formula  space group  method  volume [Å³/atom]
orthorhombic Br2LiO4Sb3  Amm2, orthorhombic  HSE06 hybrid DFT  17.6